Computed values

Crystal	Symmetry	System	observed	Method	Result
Ti2SrBaO6	Pmm2	2/2 superlattice	Ba0.5Sr0.5TiO3 (alloy, Pm-3m): optical gap 3.2 eV (film, spin-coated at 8000 rpm on Si(100), annealed 850 C, reflectance Tauc plot)	DFT-r2SCAN	calculated bandgap energy 2.4 eV
Al3Ni2	I4/mmm	-	Al3Ni2 (P-3m1): formation enthalpy -67.5 kcal/mol (298 K)	BEEF-vdW	heat of formation -0.5 eV atom⁻¹